Simulation summary

Task: estimate the r2SCAN result for InGa4NAs4 (Cm).
Answer: a-axis lattice constant 12.87 angstrom, lattice parameter b 3.915 angstrom, lattice constant c 9.615 angstrom, density ρ 5.610 g/cc, nearest-neighbor distance averaged over all atoms 2.285 angstrom and β angle of the conventional unit cell 120.2 degrees

Task: estimate the r²SCAN+SOC result for the (110) surface of TiSnS3Se (Imm2) (10.1 Å film).
Answer: ionisation energy 5.94 eV

Q: What does OFR2 give for Fr9BiSb2 (Immm) (remark: doubtful: the gap is so narrow that the bands may be crossed or inverted)?
A: The theoretical Eg is 0.13 eV.

Task: estimate the HSE06 result for a (110)-oriented surface of RuCuZn2 (Fm-3m) (8.3 Å thin film).
Answer: theoretical Eg 0.00 eV

Q: What does rev-vdW-DF2 give for TiMnSe4 (C2/m)?
A: The N(E) within ~0.2 eV of EF is 0.409 states/eV per atom, the spin polarisation near the Fermi level is -25.35 % and the largest on-site spin moment is 2.690 Bohr magnetons.

Task: estimate the HSE06 result for Cd3ZnS3Se (Cm).
Answer: a-axis lattice constant 15.30 angstrom, lattice parameter b 4.112 angstrom, lattice constant c 7.150 angstrom, density ρ 4.822 g/cc, nearest-neighbor distance averaged over all atoms 2.469 angstrom and β angle of the conventional unit cell 117.8 degrees

Q: What does r²SCAN+rVV10 give for Ag3Al (R-3m) (remark: doubtful: it includes the strain energy of another functional's geometry)?
A: The formation energy per atom is -0.01 eV/atom.

Q: What does SevenNet-l3i5 (machine-learned potential) give for Fe2Co4PdPt5 (Cm)?
A: The atomic volume is 13.5 A^3/atom.

Q: What does PBEsol give for a neutral Al vacancy defect (Vac_{Al}) (5-fold site) in BaPtAl6 (P4/mmm) (32-atom cell, chemical potentials of the pure elements)?
A: The E_f is 1.33 eV.

Q: What does HSE06 give for a (100)-oriented surface of Ca2Pd2Ga (C2/c) (9.5 Å thin film) (remark: doubtful: it includes the strain energy of another functional's geometry)?
A: The E_surf is 0.89 J/m².

Q: What does r2SCAN give for a (100)-oriented surface of VHfTaC3 (I4mm) (7.8 Å thin film)?
A: The electron work function is 3.73 eV.

Q: What does GAM give for Cd substituting for Mg (14-fold site) in Ca2Mg3Y (P4/mmm) (1 in 12)?
A: The N(E) within ~0.4 eV of EF is 0.899 states/eV per atom.